{"formula": "Mn1 Ti2 Zr1", "sg": "Immm", "xc": "r²SCAN", "field gradient Vzz (Zr) [×10²¹ V/m²]": -6.77, "field gradient's asymmetry (Zr)": 0.28, "quadrupole coupling size (Zr) [MHz]": 28.8, "highest NQR line (Zr) [MHz]": 8.51, "field gradient Vzz (Ti) [×10²¹ V/m²]": 3.11, "field gradient's asymmetry (Ti)": 0.04}
{"formula": "Rh1 Ru4 Y5", "sg": "P4/mmm", "xc": "r²SCAN", "permittivity at 633 nm (ε1)": -2.0, "permittivity at 633 nm (ε2)": 12}
{"formula": "F6 Fe1 Fr1 V1", "sg": "Imma", "xc": "r2SCAN+U", "mean spins with what they induce (Fe) [μB]": 4, "mean spins with what they induce (V) [μB]": 2}
{"formula": "I5 K1 Mn1 Sr1", "sg": "C2/c", "xc": "r2SCAN+U+rVV10", "volume [Å³/atom]": 45}